{"compound": "bare InP(110)", "system": "surface In atom (bonded to 3 P, and to O of the adsorbate; 0.5 Å below the adsorbate-free surface's top heavy atom) beside intact adsorbed iPrOH, coverage 0.68 per nm²", "method": "r2SCAN+rVV10", "shortest In–P bond [angstrom]": 2.53, "length of the longest indium–phosphorus bond [angstrom]": 2.54, "length of the In-O bond to the adsorbed species [angstrom]": 2.31}